crystal  system  theory  remark  log10(equilibrium coverage) of the molecularly adsorbed species at 250 °C, as a fraction of sites and with reactions neglected
hydroxylated monoclinic HfO2(-111), with 2.3 terminal OH and 2.3 bridging OH per nm²  tetrakis(ethylmethylamido)hafnium adsorbed, 1.31 nm² cell, gas at 10 Pa  transition-state theory on rev-vdW-DF2//r²SCAN+rVV10  not checked against measurements  -6.1